ωB97M-V//r2SCAN+rVV10 run on fluorinated monoclinic ZrO2(-111), with 18.0 F per nm², reaction Zr(acac)2* + F* + Hacac(g) → Zr(acac)3* + HF(g) at a top Zr atom (originally bonded to 6 F; already out on the surface, 6.4 Å from its lattice site), in a rebuilt form of the surface, 1.33 nm² cell (remark: not checked against measurements; crowded by its periodic images; the surface has many rebuilt forms, and lower ones may exist; the surface is metastable, as it has a lower form) finished: energy of reaction for ligand uptake = -0.17 eV